{"compound": "P2O5-SiO2 glass with an atomic ratio Si:P of 8:1 (model composition Si₃₂P₄O₇₄)", "system": "reaction P=O + HF → P(F)-OH of one molecule with one P=O bond, at one typical double bond, 1.45 Å long, between O bonded to 1 P in all and the attacked P, whose O ligands lie at 1.45, 1.55, 1.55 and 1.59 Å", "method": "transition-state theory on r2SCAN+rVV10", "remark": "not checked against measurements; the glass is a bond-switching model; no tunnelling or back reaction", "log₁₀ A (pre-exponential factor A in s⁻¹, with zero-point correction, 900 °C)": 12.0}
{"compound": "scission of surface-bound Mo(CH₂CHCH₂)(CO) into surface-bound Mo(CH₂CHCH₂) and CO on Mo(111)", "method": "rev-vdW-DF2", "remark": "the saddle has no imaginary mode on a rigid slab", "r(Mo···C) of the scissile bond in the transition structure [Å]": 2.51, "net atomic Bader charges summed over the adsorbate in the transition state [e]": -1.27, "zero-point vibrational energy correction to the forward reaction barrier [eV]": -0.01}